Computed values

- rutile SnO2 [P42/mnm], interstitial Mg: DFT-HSE06 (remark: a further charge may be stable; a lower state may be missing; this method missed its lab check) max. stable charge state q 2 e, minimum stable charge q$_{min}$ 0.00 e
- ordered Sc$_{0.125}$Al$_{0.875}$N [Cm], substitutional boron on the nitrogen site, atomically ordered alloy, substitution at the 2a Wyckoff site, 4 neighbouring Al atoms, average site–Al distance 1.94 Å: r2SCAN with HSE06 band edges (remark: a further charge may be stable) max. stable charge state q 4 e, minimum stable charge q$_{min}$ -2 e
- α-SnO [P4/nmm], interstitial Ta: r2SCAN+rVV10 with HSE06 band edges (remark: a lower state may be missing; a charge may not be stable; this method missed its lab check) max. stable charge state q 2 e
- 3R-MoS2 [R3m], Ru on Mo's site: DD-RSH-CAM max. stable charge state q 1 e
- HfO2 [Pca21], Y on Hf's site: r2SCAN with HSE06 band edges (remark: this method missed its lab check) max. stable charge state q 1 e, minimum stable charge q$_{min}$ -1 e
- α-Si3N4 [P31c], Mg on Si's site, on the 6c site with 4 N neighbours at a mean 1.73 Å: r2SCAN with HSE06 band edges (remark: a further charge may be stable) max. stable charge state q 0.00 e, minimum stable charge q$_{min}$ -2 e
- wurtzite InN, substitutional tin on the indium site: DFT-HSE06 (remark: a further charge may be stable; this method missed its lab check) max. stable charge state q 1 e, minimum stable charge q$_{min}$ 0.00 e
- wurtzite CdS [P6$_{3}$mc], oxygen interstitial: DD-RSH-CAM (remark: a lower state may be missing; this method missed its lab check) max. stable charge state q 1 e, minimum stable charge q$_{min}$ 0.00 e
- zincblende ZnSe, carbon interstitial: DFT-HSE06 (remark: a lower state may be missing; a charge may not be stable; this method missed its lab check) max. stable charge state q 3 e
- wurtzite ZnO [P6$_{3}$mc], substitutional bromine on the oxygen site: DFT-HSE06 (remark: a further charge may be stable; this method missed its lab check) max. stable charge state q 1 e, minimum stable charge q$_{min}$ 0.00 e
- cubic BAs [F-43m], C on As's site: r2SCAN with HSE06 band edges (remark: this method missed its lab check) max. stable charge state q 0.00 e, minimum stable charge q$_{min}$ -1 e
- zincblende GaSb [F$\bar{4}$3m], substitutional hafnium on the gallium site: r2SCAN+rVV10 with HSE06 band edges (remark: this method missed its lab check) max. stable charge state q 1 e
- alpha-quartz GeO$_{2}$ [P3$_{1}$21], substitutional arsenic on the germanium site: DFT-HSE06 (remark: this method missed its lab check) max. stable charge state q 1 e, minimum stable charge q$_{min}$ -1 e
- CuAu-ordered GaAlAs2 [P-4m2], Pb on Ga's site, an ordered alloy: r2SCAN with HSE06 band edges (remark: this method missed its lab check) max. stable charge state q 1 e, minimum stable charge q$_{min}$ -1 e
- BN [F-43m], F on N's site: DD-RSH-CAM (remark: a further charge may be stable) max. stable charge state q 2 e, minimum stable charge q$_{min}$ 0.00 e
- ordered Ga$_{0.125}$Al$_{0.875}$N [Cm], substitutional cobalt on the aluminum site, atomically ordered alloy, substitution at the 2a Wyckoff site, 4 neighbouring N atoms, average site–N distance 1.90 Å: DFT-HSE06 (remark: this method missed its lab check) max. stable charge state q 1 e, minimum stable charge q$_{min}$ -1 e
- ordered Ge$_{0.25}$Si$_{0.75}$ [P$\bar{4}$m2], substitutional lithium on the germanium site, ordered alloy: DFT-HSE06 (remark: this method missed its lab check) max. stable charge state q 1 e
- InAl7N8 [Cm], Fe on Al's site, an ordered alloy, on the 2a site with 4 N neighbours at a mean 1.91 Å: r2SCAN with HSE06 band edges (remark: a charge may not be stable; this method missed its lab check) max. stable charge state q 2 e
- alpha-AlF3 [R-3c], interstitial N: r2SCAN with HSE06 band edges (remark: a lower state may be missing; the guest may have taken a host atom's site; a further charge may be stable; the carriers may be the host's own; a charge may not be stable) max. stable charge state q 3 e
- corundum-type Ga$_{2}$O$_{3}$, substitutional magnesium on the gallium site: r2SCAN with HSE06 band edges (remark: this method missed its lab check) max. stable charge state q 1 e, minimum stable charge q$_{min}$ -1 e
- zinc-blende GaP [F-43m], Ta on Ga's site: DFT-HSE06 (remark: a charge may not be stable) max. stable charge state q 2 e
- tausonite (SrTiO$_{3}$), substitutional fluorine on the oxygen site: DD-RSH-CAM (remark: a further charge may be stable; this method missed its lab check) max. stable charge state q 1 e, minimum stable charge q$_{min}$ 0.00 e
- ZnTe [F-43m], Al on Zn's site: DD-RSH-CAM (remark: this method missed its lab check) max. stable charge state q 1 e, minimum stable charge q$_{min}$ -1 e
- rhombohedral Bi$_{2}$Te$_{3}$ [R$\bar{3}$m], carbon interstitial: r2SCAN+rVV10 with HSE06 band edges (remark: a lower state may be missing; a charge may not be stable; a further charge may be stable; this method missed its lab check) max. stable charge state q 4 e